Computed values

With RPBE on r2SCAN+rVV10 geometries, we obtain for the short-circuited TiN(111)/Pca2_1-Hf0.5Zr0.5O2(001)/TiN(111) heterostructure with each electrode terminated by its Ti plane (8 cation planes thick, ordered alloy, rock-salt TiN strained to fit the film, abrupt single-domain model, polarization counted from cubic fluorite, polarized from bottom to top, with one O vacancy between cation planes 4 and 5 from the bottom, on a site that is fourfold in the bulk, one per 79 Å², neutral cell) (remark: not checked against measurements; the film became distorted at an interface) an energy of vacancy formation (uncorrected, O2 reservoir at 0 K) of 5.45 eV.